Computed values

Task: estimate the HSE06 on r2SCAN geometries result for a Zn atom (bonded to 3 O; 3.03 Å from the defect) at an O vacancy holding one H (charge +1; as H on metal; the missing O was bonded to 3 In; nearest metals In at 2.2 Å, In at 2.2 Å, In at 3.0 Å, Zn at 3.2 Å and In at 3.7 Å) in amorphous InGaZnO4 with a low mass density of 4.75 g cm⁻³ (remark: such values missed their lab check; a learned potential made the glass).
Answer: ⁶⁷Zn quadrupole coupling constant (C_Q) 54.3 MHz

Task: estimate the LAK on r2SCAN geometries result for a Zn atom (bonded to 4 O; 3.19 Å from the defect) at interstitial H (charge -1; as a hydroxyl; nearest metals Ga at 2.5 Å, In at 2.5 Å, In at 2.6 Å, In at 2.7 Å and Zn at 2.8 Å) in amorphous indium gallium zinc oxide with an atomic ratio of In:Ga:Zn = 1:1:4 (remark: such values missed their lab check; a learned potential made the glass; it may ionize in a larger cell; metals trap two of the electrons, and in HSE06 such forms are almost never as stable as charge +1; includes a lasting rearrangement of the glass).
Answer: ⁶⁷Zn quadrupole coupling constant (C_Q) 25.3 MHz

Q: What does LAK on r2SCAN geometries give for a Zn atom (bonded to 4 O; 3.19 Å from the defect) at an O vacancy holding one H (charge +1; as H on metal; the missing O was bonded to 1 In and 3 Zn; nearest metals Zn at 2.0 Å, Zn at 2.0 Å, In at 2.4 Å, Zn at 2.4 Å and Zn at 3.2 Å) in amorphous indium zinc oxide with an atomic In:Zn ratio of 1:3 (remark: such values missed their lab check; a learned potential made the glass)?
A: The ⁶⁷Zn quadrupole coupling constant (C_Q) is 21.4 MHz.

Task: estimate the r²SCAN result for a Zn atom (bonded to 4 O; 2.74 Å from the defect) at interstitial H (charge -1; as a hydroxyl; nearest metals Zn at 2.4 Å, Zn at 2.4 Å, Zn at 2.6 Å, Zn at 2.7 Å and In at 2.7 Å) in amorphous In-Ga-Zn oxide (In:Ga:Zn = 1:3:6) (remark: such values missed their lab check; a learned potential made the glass; it may ionize in a larger cell; metals trap two of the electrons, and in HSE06 such forms are almost never as stable as charge +1).
Answer: ⁶⁷Zn quadrupole coupling constant (C_Q) 33.9 MHz and quadrupole asymmetry parameter η 0.62

Task: estimate the LAK on r2SCAN geometries result for a Zn atom (bonded to 4 O; 2.82 Å from the defect) at an O vacancy (charge 0; the missing O was bonded to 4 Zn; nearest metals Zn at 1.7 Å, Zn at 1.9 Å, Zn at 2.1 Å, Zn at 2.8 Å and Zn at 2.9 Å) in amorphous In-Zn oxide (In:Zn = 1:5) (remark: such values missed their lab check; a learned potential made the glass; it may ionize in a larger cell).
Answer: ⁶⁷Zn quadrupole coupling constant (C_Q) 32.5 MHz